Calculated properties

crystal & space group & system & method & remark & result \\
\hline
low-density amorphous InGaZnO$_4$ (5.53 g/cm³) & - & O atom (bonded to 3 In at 2.03 to 2.18 Å), melt-quench model no. 5, without defects & HSE06 on r2SCAN geometries & such values missed their lab check; a learned potential made the glass & quadrupole coupling C_Q of ¹⁷O 4.15 MHz \\
α-quartz SiO2 & P3221 & As on Si's site next to F on O's site, charge -1, spin 1/2, about C1 symmetry, nucleus: Si with 4 O at 1.60 to 1.63 Å, 3.0 Å from the atom with the most spin & DD-PBE0 on HSE06 geometries & this charge is never the stable one & net spin on the atom (in its Voronoi cell) 0.002 electrons \\
the reaction SiHI2* → SiHI* + I* on Si-terminated Mo3Si(110) & - & - & harmonic transition-state theory on RPBE//rev-vdW-DF2 & - & log10 of the forward rate constant in s⁻¹ (200 °C) 10.4; log10 of the forward rate constant in s⁻¹ (300 °C) 10.8; log10 of the forward rate constant in s⁻¹ (400 °C) 11.1; log10 of the backward rate constant in s⁻¹ (300 °C, per site at unit coverages) 10.0 \\
monoclinic HfO$_2$($\bar{1}$11) hydroxylated to 2.3 bridged and 2.3 terminal OH groups/nm² & - & F atom (bonded to C, and to Hf of the surface) of intact adsorbed CHF3, adsorption density 0.76 nm⁻² & r2SCAN ΔSCF on r2SCAN+rVV10 geometries & its lab check passed, but had no case like this & core-level F 1s binding energy (from the vacuum level of the adsorbate-free surface, calibrated to one measured line) 693.37 eV \\
Si at the (10-11)[1-210] symmetric tilt grain boundary in hcp Ru & - & substituting for Ru, 2.53 solute atoms per nm² & r2SCAN + Landauer transport & this method missed its lab check on pure metals' clean boundaries; may not be converged & specific resistance added to the clean boundary's 0.254 fΩ m²; specific resistance 0.538 fΩ m²; mean electron reflection probability 46.6 %; Landauer conductance per area 0.8662 ×10¹⁵ S/m² \\
Si & - & Ir at an interstitial site (Ir$_{i}$), charge 0, spin 1/2, about Cs symmetry, nucleus: Si with 4 Si at 2.36 to 2.37 Å, 5.95 Å from the atom with the most spin, mean of 2 alike & r2SCAN on HSE06 geometries & the isotropic part lacks core polarization & isotropic ²⁹Si hyperfine coupling a -11.5 MHz; axial ²⁹Si hyperfine coupling b (A∥ = a + 2b) -2.15 MHz \\
reaction MoCp(CO)2(NO)(g) + 14/5 CH3OH(g) → Mo(s) + 3/5 CpH(g) + 29/5 HCHO(g) + HCN(g) & - & - & RPBE//rev-vdW-DF2 & this method missed its lab check, putting depositions too far uphill & electronic reaction energy 4.74 eV; reaction free energy with each gas at 1 bar (200 °C) 1.60 eV; reaction free energy with each gas at 1 bar (300 °C) 1.06 eV; reaction free energy with each gas at 1 bar (400 °C) 0.52 eV \\
individual Rh ad-atom on Rh(111) whose topmost layer has one in four atoms replaced by Cr & - & - & PBEsol & the added element's arrangement is assumed & distance to the nearest Rh atom (at the easiest hop's saddle) 2.39 Å; height above the clean surface's outermost atom (at the easiest hop's saddle) 1.90 Å; Bader charge (at the easiest hop's saddle) -0.09 e; magnitude of its Hirshfeld spin moment (at the easiest hop's saddle) 0.11 μB \\